amorphous InGaZnO4 of low density (5.53 g/cm³), O atom (neighbours Ga at 1.83 Å (which has 4 O), Zn at 1.90 Å (4 O), Zn at 1.92 Å (5 O); 2.51 Å from the defect) at interstitial H (charge 0; as H on metal; nearest metals Zn at 1.8 Å, Zn at 1.8 Å, Zn at 2.5 Å, Zn at 2.6 Å and Ga at 2.8 Å) | HSE06 on r²SCAN geometries (remark: a learned potential made the glass; the structure isn't a minimum in HSE06; this form is never the stable one in HSE06) | net s spin on the atom (in its PAW sphere) 0.003 electrons | net p spin on the atom (in its PAW sphere) 0.062 electrons